Q: What does HSE06-D3(BJ)//r2SCAN+rVV10 give for the reaction O-Hf(NMe2)3* + H2O → O-Hf(NMe2)2(OH)* + HNMe2 (co-reactant's ligand exchange; following O-H* + Hf(NMe2)4 → O-Hf(NMe2)3* + HNMe2; the grafted Hf is bonded to one O and one OH of the surface) on amorphous Ta₂O₅ surface with an OH density of 4.7 nm⁻² (surface cell area 1.27 nm²) (remark: r2SCAN+rVV10 missed its lab check on barriers; a barrierless path may exist; a lower path may exist; one patch of a glass that a learned potential made; the starting surface has a lower form)?
A: The surface reaction barrier from the adsorbed reactant, E_act is 0.02 eV and the apparent activation energy (TS relative to the separated reactants) is -0.64 eV.

Q: What does TASK give for O interstitial near the GeO₂–Ge(001) interface (7.6 Å into the Ge from interface 1, bonded to 2 Ge at charge 0) (remark: one site in one model; shallow levels aren't counted)?
A: The equilibrium charge state for any Fermi level position in the Ge gap is 0.00 e.

Task: estimate the PBEsol on HSE06 geometries result for a substitutional Au atom next to a substitutional Bi atom in diamond cubic Si [#227] (charge +1, spin 3/2, about C3v symmetry, nucleus: Bi with 3 Si at 2.62 Å and 1 Au at 2.75 Å, part of the defect, 2.75 Å from the atom with the most spin) (remark: the ground state is unsure; not a gapped ground state in this method).
Answer: atomic spin population (Voronoi partitioning) 0.155 electrons

Task: estimate the r2SCAN+rVV10 result for the reaction O-Si(OEt)3* + NH2 → O-Si(OEt)2(OCHMe)* + NH3 (hydrogen abstraction by a radical; following O-H* + Si(OEt)4 → O-Si(OEt)3* + EtOH; the grafted Si is bonded to one O of the surface) on (101) surface of α-cristobalite SiO₂ with 4.9 Q³ silanols per nm² (1.63 nm² surface cell) (remark: not checked against measurements).
Answer: reaction energy with reactants and products at infinite separation -0.49 eV, ΔE (separated reactants → adsorbed products, before desorption) -0.75 eV and desorption energy E_des of the gaseous product 0.27 eV

Q: What does r2SCAN on r2SCAN+rVV10 geometries give for a surface O atom (bonded to 5 Mg, and to Ti of the adsorbate; 0.2 Å above the adsorbate-free surface's top heavy atom) beside intact adsorbed Ti(OiPr)4 on MgO(100) (clean surface) (coverage = 0.57/nm2)?
A: The ground-state Bader charge of O is -1.41 e and the O Bader charge (core-hole state, incl. hole charge) is -0.86 e.

Task: estimate the CCSD(T) with a fixed core hole on r2SCAN+rVV10 geometries result for a C atom (bonded to H and 2 C; C-C 1.34 to 1.50 Å; one of 2 alike) of gaseous 1,3-cyclohexadiene (chd) (free molecule).
Answer: shift in C 1s core ionisation energy relative to carbon attached to 4 H in CH₄ gas -0.78 eV

Q: What does r2SCAN meta-GGA give for an O atom (bonded to 3 Ga; 3.55 Å from the defect) at interstitial H (charge -1; as H on metal; nearest metals Ga at 1.7 Å, Ga at 1.8 Å, Ga at 2.8 Å, Ga at 3.0 Å and Ga at 3.6 Å) in a-GaZnO (Ga:Zn = 5:1) (remark: not checked against measurements; a learned potential made the glass; usually not the lowest form at this charge; includes a lasting rearrangement of the glass; without the cell's charged background, about 0.2 eV higher per unit of positive charge; with the core hole its sign may differ)?
A: The initial-state ΔBE(O 1s) vs. the O mean in the defect-free film is -0.84 eV and the defect-induced initial-state shift in the O 1s binding energy of the same atom is -0.20 eV.

Q: What does LAK on r2SCAN geometries give for a Zn atom (with a share of the trapped electrons; neighbours O at 2.00, 2.06 and 2.16 Å; nearest metal Zn at 2.53 Å; 6.23 Å from the defect) at interstitial H (charge -1; as a hydroxyl; nearest metals Ga at 2.5 Å, In at 2.7 Å, In at 3.0 Å, Ga at 3.1 Å and Zn at 3.1 Å) in In-Ga-Zn oxide (amorphous, 1:2:1 metal atomic ratio) (remark: such values missed their lab check; a learned potential made the glass; it may ionize in a larger cell; metals trap two of the electrons, and in HSE06 such forms are almost never as stable as charge +1)?
A: The ⁶⁷Zn NMR quadrupolar coupling parameter C_Q is 19.9 MHz and the EFG asymmetry parameter η is 0.85.